Computed values

We ran DFT-PBEsol on K2SrPbSn2O7 (P3) and found that its mean electron effective mass is 0.82 electron masses.
When Mg2Pb3S3Se2 (Imm2) (+2% biaxial (001) strain at constant perpendicular cell length) is calculated with DFT-r2SCAN, the mean electron effective mass is 0.29 electron masses.
We ran DFT-r2SCAN on cubic CaSiO3 perovskite (Pm-3m) and found that its mean electron effective mass is 0.38 electron masses.
We ran vdW-DF on CrInO4 (P-3m1) (remark: doubtful) and found that its mean electron effective mass is 3.06 electron masses.
We ran MS0 on Pb2SnZnS4 (Pm) (pressurized to 2 GPa) and found that its mean electron effective mass is 0.50 electron masses.
When C4H12Sb10S8 (P-1) (pressurized to 2 GPa) is calculated with HSE06+D3, the mean electron effective mass is 0.69 electron masses.
When Ag4Cd2SnGeS8 (Pm) (pressurized to 1.5 GPa) is calculated with DFT-r2SCAN, the mean electron effective mass is 0.15 electron masses.
We ran DFT-PBEsol on ZnCdSe4 (P21/c) (+2.25% shear strain between [001] and [010]) (remark: doubtful) and found that its mean electron effective mass is 0.28 electron masses.
We ran DFT-PBEsol on MgPbP2 (I-42d) and found that its mean electron effective mass is 0.06 electron masses.
We ran DFT-PBEsol on YZrNO2 (I2_12_12_1) and found that its mean electron effective mass is 0.55 electron masses.
When TlNiAlF6 (P312) (+1.2% (0001) biaxial strain) is calculated with PBEsol+U, the mean electron effective mass is 4.01 electron masses.
We ran HSE06+D3 on hexagonal GaS (shear strain of +6.75% between the [11-20] and [1-100] directions) and found that its mean electron effective mass is 0.48 electron masses.
We ran DFT-HSE06 on AgGaTe2 (I-42d) (-0.5% uniaxial strain along [110]) and found that its mean electron effective mass is 0.10 electron masses.
When BaMgYTaO6 (F-43m) is calculated with DFT-PBEsol, the mean electron effective mass is 0.67 electron masses.
When BeHgMgS3 (Imm2) is calculated with DFT (LDA), the mean electron effective mass is 0.19 electron masses.
We ran DFT-r2SCAN on Ba2Sr2SiGe (P-4m2) (remark: doubtful) and found that its mean electron effective mass is 1.11 electron masses.
When 21R-SiC (R3m) (shear strain of +6.75% between the [1-100] and [0001] directions) is calculated with DFT-r2SCAN (remark: doubtful), the mean electron effective mass is 0.45 electron masses. Experimentally, unstrained SiC (phase not stated) has an electron mass of 0.6 m_e.
When Rb3NaAu2Sb2 (Pm) is calculated with v2-sregTM, the mean electron effective mass is 0.34 electron masses.
We ran DFT-r2SCAN on In3Al2P3As2 (R3m) (pressurized to 1 GPa) and found that its mean electron effective mass is 0.11 electron masses.
We ran MS0 on In3GaAl2As5P (Cm) and found that its mean electron effective mass is 0.07 electron masses.
We ran DFT-HSE06 on Cs3TaSe4 (I-42m) and found that its mean electron effective mass is 0.85 electron masses.
We ran DFT-r2SCAN on ordered Ta1.5Nb0.5O5 (Cm) (+1.6% biaxial (001) strain at constant perpendicular cell length) (remark: doubtful) and found that its mean electron effective mass is 0.48 electron masses.
We ran DFT-r2SCAN on MgPbZn2Se2S2 (Cm) and found that its mean electron effective mass is 0.27 electron masses.
When Cs2Rb2Cu2PAs (Pm) is calculated with DFT-r2SCAN, the mean electron effective mass is 0.40 electron masses.